1. GeSiN2O (space group Cm), -3.6% biaxial strain in the (001) plane: PBEsol out-of-plane strain normal to (001) 1.802 %